* an As vacancy near the interface of HfO2 on GaAs(110), 0.9 Å into the GaAs from interface 1, the upper (110) face of GaAs against HfO2, at a site bonded to 3 Ga + 1 Hf: r2SCAN (remark: one site in one model; includes a wider rearrangement of the stack; not converged with the cell's size; the same calculation in HSE06 missed its lab check) energy of the +1/-1 transition level relative to the valence-band edge of GaAs 0.39 eV
* an O vacancy near the interface of Al2O3 on Ga-terminated GaAs(001), 0.1 Å into the amorphous Al2O3 from interface 2, the lower cation-terminated (001) face of GaAs against Al2O3, at a site bonded to 1 Al + 2 Ga: HISS (remark: one site in one model; one charge is only metastable; the same calculation in HSE06 missed its lab check) energy of the +1/0 transition level relative to the valence-band edge of GaAs -0.12 eV, energy of the 0/-1 transition level relative to the valence-band edge of GaAs 2.07 eV, energy of the -1/-2 transition level relative to the valence-band edge of GaAs 1.81 eV